Rb5Na7Lu4F24 (space group P21, #4) by r2SCAN → computed smallest direct gap 6.15 eV
BaPdBi (space group P-6m2, #187) by phonons alone in r2SCAN, at 300 K → electron λ_mfp (300 K, r2SCAN) 4.5 nm
Sb2Br3Cl3 (space group R3) by PBE+D3 → computed smallest direct gap 2.23 eV
Cs2SeCl6 (space group Fm-3m, #225) by r2SCAN+rVV10 → ΔE_f -1.45 eV/atom